DFT results

PET-OMat-S+D3(BJ) (machine-learned potential) run on W4Se7Te (Cm, monoclinic), +2.4% (100) biaxial strain, out-of-plane dimension fixed finished: ΔE vs. the undeformed cell = 15.37 meV atom⁻¹, average in-plane stress (σ_xx + σ_yy)/2 (tensile > 0) = 4.763 GPa
DFT-r2SCAN run on Co2GeSi (P21, monoclinic), -0.75% [100] uniaxial strain finished: ΔE vs. the undeformed cell = 0.539 meV atom⁻¹, tension-positive uniaxial stress = -2.013 GPa
MACE-MPA-0 (machine-learned potential) run on tetragonal hafnium dioxide, -3% (001) biaxial strain, out-of-plane dimension fixed finished: ΔE vs. the undeformed cell = 40.44 meV atom⁻¹, average in-plane stress (σ_xx + σ_yy)/2 (tensile > 0) = -20.51 GPa
DFT-PBE run on Zr3Hf3N4O6 (Cm, monoclinic), +3% uniaxial deformation along [010], cell otherwise fixed finished: ΔE vs. the undeformed cell = 11.06 meV atom⁻¹, tension-positive uniaxial stress = 8.322 GPa
DFT-PBEsol run on Zn2SSe (P3m1), -0.75% uniaxial strain along [0001] finished: ΔE vs. the undeformed cell = 0.459 meV atom⁻¹, tension-positive uniaxial stress = -0.845 GPa
DFT (LDA) run on Zr3GeO8 (I-42m, tetragonal), (001)-plane biaxial strain: -0.8% finished: ΔE vs. the undeformed cell = 2.317 meV atom⁻¹, average in-plane stress (σ_xx + σ_yy)/2 (tensile > 0) = -4.385 GPa
DFT-PBE run on Zr3HfO8 (Pmm2, orthorhombic), (001)-plane biaxial strain: +2% finished: ΔE vs. the undeformed cell = 15.00 meV atom⁻¹, average in-plane stress (σ_xx + σ_yy)/2 (tensile > 0) = 10.28 GPa
SevenNet-l3i5 (machine-learned potential) run on AuCuSn8 (C222), +1% biaxial strain in the (001) plane, other dimensions held finished: ΔE vs. the undeformed cell = 1.639 meV atom⁻¹, average in-plane stress (σ_xx + σ_yy)/2 (tensile > 0) = 1.004 GPa
SevenNet-0 (machine-learned potential) run on PtPb4 (P4/nbm), -2.25% biaxial strain in the (100) plane, other dimensions held finished: ΔE vs. the undeformed cell = 9.220 meV atom⁻¹, average in-plane stress (σ_xx + σ_yy)/2 (tensile > 0) = -2.420 GPa
DFT-PBE run on Zn4Cu4AsP3 (P-43m, cubic), (001)-plane biaxial strain: +3% (remark: doubtful) finished: ΔE vs. the undeformed cell = 6.703 meV atom⁻¹
EAM (force field) run on WCu (R-3m), -2.25% biaxial strain in the (0001) plane, other dimensions held finished: ΔE vs. the undeformed cell = 18.14 meV atom⁻¹, average in-plane stress (σ_xx + σ_yy)/2 (tensile > 0) = -8.806 GPa
DFT-r2SCAN run on SnSiGe (Cm), -0.8% biaxial strain in the (100) plane finished: ΔE vs. the undeformed cell = 1.539 meV atom⁻¹, average in-plane stress (σ_xx + σ_yy)/2 (tensile > 0) = -1.222 GPa
GFN1-xTB (tight binding) run on GeSn5 (P3m1, trigonal), -4.5% [0001] uniaxial strain finished: ΔE vs. the undeformed cell = 10.24 meV atom⁻¹, tension-positive uniaxial stress = -2.388 GPa
PET-OMat-S (machine-learned potential) run on Cd2Ni3Co3N2 (Pmmm, orthorhombic), +1.5% [100] uniaxial strain finished: ΔE vs. the undeformed cell = 1.724 meV atom⁻¹, tension-positive uniaxial stress = 3.173 GPa
DFT-r2SCAN run on Al5Zn2 (C2/m, monoclinic), (001)-plane biaxial strain: +1.5% (remark: doubtful) finished: ΔE vs. the undeformed cell = 3.350 meV atom⁻¹
PBE+D3(BJ) run on NaSbBr2Cl2 (Pm), +3% biaxial strain in the (100) plane, other dimensions held finished: ΔE vs. the undeformed cell = 5.649 meV atom⁻¹, average in-plane stress (σ_xx + σ_yy)/2 (tensile > 0) = 1.017 GPa
EAM (force field) run on TiTaAl2 (P3m1), +1.2% biaxial strain in the (0001) plane (remark: doubtful: it relaxed to a cell whose proportions differ from the given one's by over 8%) finished: ΔE vs. the undeformed cell = 2.614 meV atom⁻¹, average in-plane stress (σ_xx + σ_yy)/2 (tensile > 0) = 1.881 GPa
PET-OMAD-S (machine-learned potential) run on HgGa (P213, cubic), -2% [001] uniaxial strain (remark: doubtful) finished: ΔE vs. the undeformed cell = -5.911 meV atom⁻¹, tension-positive uniaxial stress = 1.160 GPa
DFT-PBE run on ScAlN2 (R-3m), +0.5% biaxial strain in the (10-10) plane (remark: doubtful: it includes the strain energy of another functional's geometry) finished: ΔE vs. the undeformed cell = -2.144 meV atom⁻¹
DFT-PBE run on MoW3O12 (Pmm2, orthorhombic), -1.5% [010] uniaxial strain (remark: doubtful: it includes the strain energy of another functional's geometry) finished: ΔE vs. the undeformed cell = 4.556 meV atom⁻¹
PBEsol+D3(BJ) run on t-tellurium, (0001)-plane biaxial strain: +2% finished: ΔE vs. the undeformed cell = 4.442 meV atom⁻¹, average in-plane stress (σ_xx + σ_yy)/2 (tensile > 0) = 1.069 GPa
SevenNet-l3i5 (machine-learned potential) run on MoZrN2 (P-3m1, trigonal), (11-20)-plane biaxial strain: +3% finished: ΔE vs. the undeformed cell = 25.64 meV atom⁻¹, average in-plane stress (σ_xx + σ_yy)/2 (tensile > 0) = 12.57 GPa
PET-MAD-S 1.6 (machine-learned potential) run on InScY2N4 (R3m, rhombohedral), -4.5% (0001) biaxial strain, out-of-plane dimension fixed finished: ΔE vs. the undeformed cell = 78.22 meV atom⁻¹, average in-plane stress (σ_xx + σ_yy)/2 (tensile > 0) = -23.02 GPa
WC run on Ga6P5As (P3m1, trigonal), shear strain of +2.25% between the [0001] and [1-100] directions finished: ΔE vs. the undeformed cell = 1.291 meV atom⁻¹, shear stress σ_s = 0.875 GPa
PET-OMAD-S (machine-learned potential) run on MoTaN2 (P-3m1, trigonal), (10-10)-plane biaxial strain: +1.6% finished: ΔE vs. the undeformed cell = 11.10 meV atom⁻¹, average in-plane stress (σ_xx + σ_yy)/2 (tensile > 0) = 10.95 GPa
Buckingham (force field) run on titanium(IV) oxide-II, +1% uniaxial deformation along [001], cell otherwise fixed finished: ΔE vs. the undeformed cell = 1.183 meV atom⁻¹, tension-positive uniaxial stress = 3.748 GPa
PET-OMAD-S (machine-learned potential) run on WTa2 (Fmmm, orthorhombic), +1.5% uniaxial deformation along [100], cell otherwise fixed finished: ΔE vs. the undeformed cell = 3.132 meV atom⁻¹, tension-positive uniaxial stress = 3.893 GPa
PET-MAD-S 1.6 (machine-learned potential) run on w-boron nitride, (0001)-plane biaxial strain: +3% finished: ΔE vs. the undeformed cell = 31.76 meV atom⁻¹, average in-plane stress (σ_xx + σ_yy)/2 (tensile > 0) = 27.02 GPa
MACE-MPA-0 (machine-learned potential) run on bct Sn (I4/mmm), -2.4% uniaxial strain along [100] finished: ΔE vs. the undeformed cell = -1.283 meV atom⁻¹, tension-positive uniaxial stress = 0.529 GPa
MACE-MPA-0 (machine-learned potential) run on Ba2HfNbO6 (P4/mmm), +4.5% shear strain between [001] and [110] finished: ΔE vs. the undeformed cell = 6.338 meV atom⁻¹, shear stress σ_s = 3.132 GPa
DFT-PBE run on In4Al4As7Sb (Pm), +0.5% biaxial strain in the (001) plane finished: ΔE vs. the undeformed cell = 0.359 meV atom⁻¹, average in-plane stress (σ_xx + σ_yy)/2 (tensile > 0) = 0.418 GPa
DFT-PBEsol run on VTa2NbC4 (Pmm2), -2.25% uniaxial strain along [100], other dimensions held finished: ΔE vs. the undeformed cell = 10.59 meV atom⁻¹, tension-positive uniaxial stress = -14.38 GPa